Computed values

wurtzite ZnO, interstitial Sb (Sb_i) diffusion, charge state +3 / RPA+ on HSE06's orbitals (remark: In r2SCAN a form with the displaced host atom further from the guest, or the host further rearranged, lies up to 0.3 eV below the lowest compact form; this method missed its lab check) / barrier height for (0 0 1) in-plane migration 1.05 eV
ordered Ga0.125Al0.875N (space group Cm), Mg_Al defect, at (0.09, 0, 0.67), Wyckoff 2a / DFT-HSE06 (remark: further charges may be stable) / no-phonon line energy for electron trapping by the defect in charge state 0 4.55 eV / structural relaxation energy after a defect of charge 0 captures an electron 0.68 eV / average phonon energy for electron capture in charge state 0 72 meV / lower bound on the Huang–Rhys factor S for electron capture in charge state 0 9.4 / classical activation energy for non-radiative electron capture by a centre of charge 0 5.50 eV / vertical emission energy for radiative electron capture by the 0 state 3.87 eV
Ir2NiBa3O9 (space group P6_3/mmc) / DFT-r2SCAN / magnetic moment at the Ni site 1.73 μB / magnetic moment at the Ir site 0.82 μB
cubic CdTe, Ag_Cd-Na_Cd complex / DFT-HSE06 / ε(-2/0) − E_v 0.63 eV / E_c − ε(-2/0) 0.89 eV
BiIn2S4 (space group Imma), (110) surface, ending in S over BiInS2 / r²SCAN+rVV10 / work function Φ 4.49 eV
MnNi2Al3 (space group P4/mmm) / DFT-r2SCAN / volume 12.4 Å^3/atom
MgCu2SiTeSe3 (space group Cm), F_Te defect, in the growth environment that most promotes this defect / r²SCAN with HSE06 band edges / E_form at the VBM (q = +1) 1.18 eV / E_form at the VBM (q = -1) 3.46 eV
MnCaCl6 (space group C2) / r²SCAN+U+rVV10 / shortest Mn–Cl distance 2.29 angstrom / shortest Ca–Cl distance 2.70 angstrom
ErKTe2(0001) (space group R-3m), terminated by half a plane of K, with Te beneath / r²SCAN+rVV10 / mean tensile surface stress (τ_11 + τ_22)/2 -0.1 N/m
InGeTe3 (space group R-3), Sb_Te defect, in the growth environment that most promotes this defect / r²SCAN+rVV10 with HSE06 band edges / formation energy ΔE_f with the Fermi level at the center of the bandgap 0.85 eV
EuCsBr3(010) (space group Pnma), CsBr-terminated, with Br beneath, from the bulk band edges / DFT-HSE06 / EA 0.91 eV
Cd2GeSiP4 (space group I-4), neutral Va_P defect, P-rich / DFT-r2SCAN / formation energy E_f 2.54 eV
L12 Pd3V, Pd/V site exchange, charge: 0 / DFT-r2SCAN / antisite pair formation energy (nearby sites) 0.28 eV
SnIn2Mg(001) (space group P4mm), In-terminated, with Sn beneath / DFT-r2SCAN / work function Φ 3.80 eV
L12 Ni3Fe, dilute Ba impurity / DFT-r2SCAN (remark: it replaces Fe) / solution energy at the solubility limit 4.53 eV / ΔV 17.8 Å³ per solute atom
HfSiO4 (space group I41/amd), vacancy of Si next to interstitial H / DFT-HSE06 (remark: the host may rearrange around v_Si–H_i(0); v_Si can rearrange into a lower defect) / pair binding energy ((Va_Si–H_i)^0 from Va_Si^-1 + H_i^+1, positive = bound) 2.76 eV